Simulation summary

r2SCAN+U+rVV10 run on Rb2LiMnCl5 in Cmc21 finished: average net Bader charge per Rb atom = 0.86 e, average net Bader charge per Li atom = 0.91 e, average net Bader charge per Mn atom = 1.42 e, average net Bader charge per Cl atom = -0.81 e